DFT results

r²SCAN gives Zr2TiCo3 [No. 74] a net magnetization of 0.36 T and a P(E_F) of 56 %.

r2SCAN+rVV10 shifted to the HSE06 gap predicts that KAuThSe3 [No. 63] has a long-wavelength index of refraction of 2.57, a high-frequency dielectric constant ε_∞ of 6.61, a n at 589 nm of 2.80, a static electronic birefringence of 0.199, a birefringence Δn at 589 nm of 0.263 and a photon energy hν at the 1 per micron onset of direct absorption of 2.57 eV.